| Crystal | Symmetry | Functional | Result |
|---|---|---|---|
| Ga₆Rh₅ | Immm, No. 71 | r2SCAN | bulk modulus K 182 GPa |
| cubic Sc₂O₃ | Ia3̄, No. 206 | G₀W₀@r2SCAN | calculated minimum direct band gap (G0W0+SOC) 6.48 eV; calculated Eg,dir − Eg (G0W0+SOC) 0.00 eV |